Q: What does r²SCAN+rVV10 give for a (103) slab of CuTa (P4/nmm)?
A: The work function φ is 4.46 eV.

Q: What does DFT (r2SCAN) give for a (210) slab of tetragonal inverse spinel magnesium orthostannate?
A: The E_surf is 1.57 J/m².

Q: What does hybrid DFT (HSE06) give for ZnAuLaAs₂ (P3m1)?
A: The calculated Eg is 0.00 eV.

Task: estimate the DFT (r2SCAN) result for the (124) surface of In4AsP3 (Amm2).
Answer: E_surf 0.68 J/m²

Task: estimate the band alignment (HSE06, as a correction to r²SCAN) result for a (201) slab of silver vanadium phosphorus oxide (C2/m) (remark: the crystal distorts in a learned potential).
Answer: HSE06 conduction band offset relative to cubic SiC 0.15 eV, Ev(cubic SiC) − Ev at the HSE06 level 1.08 eV and HSE06 barrier height min(Φe, Φh) from SiC (cubic) for the most stable surface orientation 0.15 eV

Q: What does DFT (r2SCAN) give for Mo2Al (P-3m1)?
A: The magnetization M is 0.00 μ_B/atom.

Q: What does DFT (r2SCAN) give for a (021) slab of δ-Ni₃Ta (no spin)?
A: The E_surf is 2.69 J/m².

Q: What does DFT (r2SCAN) give for Zn₄Rh₂Pr (I4/mmm)?
A: The calculated density is 8.96 g/cc, the energy relative to the most stable decomposition products is 83 meV atom⁻¹ and the density of states at the Fermi level is 0.44 per eV per atom.

Q: What does DFT (r2SCAN) give for HgGeS (P2₁/m)?
A: The cell volume per atom is 25.8 A^3/atom.

Q: What does DFT (r2SCAN) give for HfTi2N3 (Immm)?
A: The calculated density is 8.51 g/cc, the energy relative to the most stable decomposition products is 32 meV atom⁻¹, the cohesive energy (E_coh) is 6.92 eV atom⁻¹ and the density of states at the Fermi level is 0.40 per eV per atom.

Q: What does DFT (r2SCAN) give for Ir₂Hf (Cmmm)?
A: The bulk modulus is 264 GPa.

Q: What does r²SCAN+D4 give for a (11-20) slab of Bi₂GeSe₄ (R3m)?
A: The E_surf is 0.48 J/m².

Q: What does r²SCAN+rVV10 give for ZnYAsO (P4/nmm)?
A: The cell volume per atom is 17.0 A^3/atom.

Task: estimate the DFT (r2SCAN) result for Fe₂Zr₃Si₃ (Cmcm).
Answer: cell volume per atom 16.0 A^3/atom

Q: What does r²SCAN+D4 give for La₂N (R-3m)?
A: The calculated density is 6.15 g/cc, the energy relative to the most stable decomposition products is 32 meV atom⁻¹ and the density of states at the Fermi level is 0.31 per eV per atom.

Q: What does r²SCAN+rVV10 give for a (30-1) slab of In₂Ag₂Se₃S (C2)?
A: The E_surf is 0.53 J/m².

Task: estimate the DFT (r2SCAN) result for Hf15AgGe16 (Cm).
Answer: cell volume per atom 18.2 A^3/atom

Task: estimate the hybrid DFT (HSE06) result for SmKSe₂ (R-3m) (remark: 4f levels left out).
Answer: calculated Eg 2.64 eV

Task: estimate the DFT (r2SCAN) result for InIrSm (P-62m).
Answer: shear modulus μ 39 GPa and Young's modulus 104 GPa

Task: estimate the derived from HSE06, and from the study of self-trapping (r²SCAN, with the carrier's self-interaction removed), with any spin-orbit correction result for theta-alumina.
Answer: calculated bandgap with any SOC correction, minus the depth of the hole polaron level 4.49 eV

Q: What does DFT (r2SCAN) give for the (010) surface of Ta3W2Os (Cmmm)?
A: The E_surf is 3.13 J/m².

Task: estimate the DFT (r2SCAN) result for Nb₈MgSr₁₅O₂₄N₈ (Cm).
Answer: cell volume per atom 14.7 A^3/atom

Task: estimate the r²SCAN, against HSE06's band edges result for interstitial Ni in wurtzite GaN (P63mc).
Answer: EC − ED 1.17 eV and energy separation between the deepest defect level and the nearest band edge 1.26 eV

Q: What does r²SCAN+D4 give for the (001) surface of AgTa2F12 (P-1)?
A: The E_vac − E_VBM is 9.48 eV.